Ta3CoB4 (Pnma) by r2SCAN meta-GGA -> theoretical density 12.87 g/cm^3, decomposition energy (negative if stable) 42 meV per atom, E_coh 7.38 eV/atom, density of states at the Fermi energy 0.30 per eV per atom
ScAlZrSe5 (Pm) by r2SCAN+rVV10 -> theoretical density 4.57 g/cm^3, decomposition energy (negative if stable) 11 meV per atom, E_coh 4.94 eV/atom
triclinic rubidium strontium beryllium hydride (Rb2SrBeH6) (P-1, #2) by r2SCAN meta-GGA -> theoretical density 2.83 g/cm^3, decomposition energy (negative if stable) 46 meV per atom, E_coh 2.52 eV/atom
WSi2O7 (C2) by r2SCAN+rVV10 -> theoretical density 4.61 g/cm^3, decomposition energy (negative if stable) 14 meV per atom, E_coh 6.55 eV/atom
tetragonal Ti5NiSn2 intermetallic (I4/mcm, #140) by DFT (PBEsol) -> theoretical density 6.59 g/cm^3, decomposition energy (negative if stable) 21 meV per atom, density of states at the Fermi energy 1.32 per eV per atom
tetragonal Sc3FeCo2 intermetallic (P4/mmm, #123) by r2SCAN meta-GGA -> theoretical density 5.30 g/cm^3, decomposition energy (negative if stable) 82 meV per atom, density of states at the Fermi energy 0.60 per eV per atom
cubic Pa (Pm-3n, #223) by r2SCAN meta-GGA -> theoretical density 15.80 g/cm^3, E_coh 6.32 eV/atom, density of states at the Fermi energy 2.073 per eV per atom [lab value: Pa (I4/mmm): density = 15.4 g/cm³ (293 K, given as specific gravity), cohesive energy = 569 kJ/mol (0 K)]
hexagonal hafnium tungsten carbide (HfW4C5) (P6_3/mmc, #194) by r2SCAN meta-GGA -> theoretical density 15.04 g/cm^3, decomposition energy (negative if stable) 74 meV per atom, E_coh 7.92 eV/atom, density of states at the Fermi energy 0.11 per eV per atom
β-Cu3V2O8 by r2SCAN+U -> theoretical density 4.68 g/cm^3, decomposition energy (negative if stable) -3 meV per atom [lab value: Cu3V2O8 (mcbirneyite, P-1): density = 4.5 g/cm³ (calculated from X-ray cell)]
rhombohedral RuCd3Sn intermetallic (R-3m, #166) by r2SCAN+rVV10 -> theoretical density 7.86 g/cm^3, E_coh 2.85 eV/atom
orthorhombic sodium iron fluoride (Na2Fe2F7) (Imma, #74) by r2SCAN+U -> theoretical density 3.38 g/cm^3, decomposition energy (negative if stable) 16 meV per atom
triclinic Bi2SiSe5 (P-1, #2) by r2SCAN+rVV10 -> theoretical density 6.10 g/cm^3, decomposition energy (negative if stable) 13 meV per atom, E_coh 3.38 eV/atom
AuCrF3 (C2/m) by r2SCAN+U -> theoretical density 5.99 g/cm^3, decomposition energy (negative if stable) 214 meV per atom, density of states at the Fermi energy 0.12 per eV per atom
tetragonal titanium ruthenium oxide (TiRuO4) (P-42_1m, #113) by r2SCAN+U -> theoretical density 5.59 g/cm^3, decomposition energy (negative if stable) 41 meV per atom
ClF3 (Pnma) by r2SCAN meta-GGA -> theoretical density 2.58 g/cm^3, decomposition energy (negative if stable) -59 meV per atom, E_coh 1.65 eV/atom [lab value: density = 2.53 g/cm³ (solid, 153 K)]
hexagonal magnesium indium telluride (Mg2In2Te5) (P6_3/mmc, #194), NSP calculation by r2SCAN+rVV10 -> theoretical density 5.23 g/cm^3, E_coh 3.07 eV/atom
monoclinic NaSbF6 (P2_1/c, #14) by r2SCAN meta-GGA -> theoretical density 3.37 g/cm^3, decomposition energy (negative if stable) -191 meV per atom, E_coh 3.84 eV/atom
hexagonal vanadium osmium iridium boride (V9Os3Ir2B22) (P-6m2, #187) by r2SCAN meta-GGA -> theoretical density 8.82 g/cm^3, decomposition energy (negative if stable) 24 meV per atom, E_coh 6.65 eV/atom, density of states at the Fermi energy 0.34 per eV per atom
triclinic YbNbSiO5 (P-1, #2) by r2SCAN meta-GGA -> theoretical density 6.30 g/cm^3, E_coh 6.47 eV/atom, density of states at the Fermi energy 0.496 per eV per atom
monoclinic Co4Pd intermetallic (C2/c, #15) by r2SCAN+rVV10 -> theoretical density 9.86 g/cm^3, decomposition energy (negative if stable) 74 meV per atom, E_coh 4.81 eV/atom, density of states at the Fermi energy 0.85 per eV per atom
Y9Sb7O24 (R3m) by r2SCAN meta-GGA -> theoretical density 5.46 g/cm^3, decomposition energy (negative if stable) 42 meV per atom, E_coh 5.90 eV/atom
triclinic copper cobalt fluoride (CuCoF3) (P-1, #2) by r2SCAN+U -> theoretical density 5.11 g/cm^3, decomposition energy (negative if stable) 37 meV per atom, density of states at the Fermi energy 0.03 per eV per atom
CoPdZrO6 (P21) by r2SCAN+U -> theoretical density 6.41 g/cm^3, decomposition energy (negative if stable) 97 meV per atom, density of states at the Fermi energy 0.26 per eV per atom
CaNiAu5As3 (Pm) by r2SCAN meta-GGA -> theoretical density 11.51 g/cm^3, decomposition energy (negative if stable) 127 meV per atom, E_coh 3.50 eV/atom, density of states at the Fermi energy 0.31 per eV per atom